Q: What does r2SCAN+rVV10 give for an interstitial O at the 180° domain wall on (100) in polar orthorhombic (Pca21) Hf0.5Zr0.5O2 (with the tetragonal pattern reversed and the polar layers in register, cations ordered in planes that alternate along c, charge -2, defect at (0, 0, 0.5) of the non-polar parent's cell, one defect per 51 Å² of wall, wall moving with oxygen crossing the cation plane) (remark: not checked against measurements; the extra O can hold its layer partly reversed; the wall slides freely from some places; a well on the path isn't counted; uncorrected for its images' field, which can attract the wall)?
A: The E_a for domain-wall motion past the defect (overall, easy direction) is 0.488 eV and the E_a for domain-wall motion past the defect (overall, hard direction) is 0.532 eV.